{"compound": "PbGeCSi", "space_group": "P3m1", "method": "LDA", "elastic constant C33 [GPa]": 230.7, "elastic constant C44 [GPa]": 43.43, "Hill-averaged Poisson ratio": 0.232, "polycrystalline P-wave velocity [km/s]": 4.907, "aggregate shear-wave velocity V_S [km/s]": 2.900, "Θ_D (elastic) [K]": 360.8}
{"compound": "LaRhGe3", "space_group": "I4mm", "method": "revPBE", "DOS near E_F (about ±0.2 eV) [states/eV per atom]": 0.347}
{"compound": "Al2SbBi", "space_group": "R3m", "system": "Se substituting for Sb, 1 in 7", "method": "LDA", "cell length a [Å]": 4.373, "lattice parameter c [Å]": 21.35, "mean distance between the dopant and its 4 nearest neighbours [Å]": 2.595, "volumetric strain based on volume per atom [%]": -0.574}
{"compound": "Au3CuSn4", "space_group": "C2/m", "method": "PET-OMAD-S (machine-learned potential)", "lowest zone-centre optic mode frequency (negative when imaginary) [cm⁻¹]": 39.24}
{"compound": "ordered Hf0.5Zr0.5N", "space_group": "P-6m2", "system": "C_N defect, 25% C-doped", "method": "r2SCAN", "cell length a [Å]": 3.184, "lattice parameter c [Å]": 5.487, "mean distance between the dopant and its 6 nearest neighbours [Å]": 2.277, "volumetric strain based on volume per atom [%]": 2.132}
{"compound": "MgO(110)", "space_group": "Fm-3m", "system": "10.4 Å thick layer", "method": "rigid-ion Morse (force field)", "E_surf [J/m²]": 2.0, "observed": "MgO (Fm-3m): surface energy = 1.2 J/m² (experimental)"}
{"compound": "Na3OCl", "space_group": "Pm-3m", "system": "v_Cl^{×} defect, periodic cell with 40 atoms", "method": "PBEsol", "remark": "doubtful: the moment doesn't fit the electron count, so bands are partly filled on this k-mesh", "total spin magnetic moment of the cell [μ_B]": 0.750, "maximum site-projected spin moment [μ_B]": 0.010}
{"compound": "zinc-blende AlP", "space_group": "F-43m", "method": "HSE06@PBE", "calculated E_g [eV]": 2.3, "observed": "band gap = 2.43 eV (zincblende, 300 K, indirect)"}
{"compound": "BiSb3Te6", "system": "P_Te defect (site 3 of 6) in a sheet, sublattice concentration 1/18", "method": "PBEsol", "substitution energy E_sub [eV]": 0.9}
{"compound": "NbAl3", "system": "thin film exposing the (100) face, thickness ~8 Å, W replacing the outermost Al atoms", "method": "PBEsol", "DOS near E_F (about ±0.2 eV) [states/eV per atom]": 0.752}
{"compound": "ordered Ge0.4Si0.6", "space_group": "C2/m", "method": "HSE06@PBE", "calculated smallest valence-to-conduction band gap at the same k-point [eV]": 1.193}
{"compound": "zinc-blende GaP", "space_group": "F-43m", "method": "PBEsol", "calculated smallest valence-to-conduction band gap at the same k-point [eV]": 1.664, "observed": "smallest direct gap = 2.78 eV (298 K, at zone centre)"}
{"compound": "ordered In0.5Al0.5GaO3", "space_group": "R3", "method": "PBEsol+D3(BJ)", "conduction-band effective mass [m_e]": 0.22}
{"compound": "ordered Ta0.5Nb0.5N(100)", "space_group": "Imm2", "system": "8.8 Å thick layer", "method": "PBE", "remark": "doubtful: it includes the strain energy of another functional's geometry", "E_surf [J/m²]": 3.0}
{"compound": "ordered InP0.5Sb0.5", "space_group": "R3m", "system": "Sb_P^{×} defect, relative to the pure elements, supercell of 28 atoms", "method": "PBE", "remark": "doubtful: it includes the strain energy of another functional's geometry", "E_f [eV]": 0.4}
{"compound": "Si5C3", "space_group": "P-43m", "method": "PBE", "highest Gamma-point phonon wavenumber of the calculated cell [cm⁻¹]": 674.6}